{"formula": "diffusion of the interstitial C along the Σ5 (310)[001] symmetric tilt grain boundary in CsCl-type NiAl", "xc": "r²SCAN", "remark": "not checked against measurements", "point-defect segregation energy from bulk NiAl (negative if exothermic) [eV]": -2.00}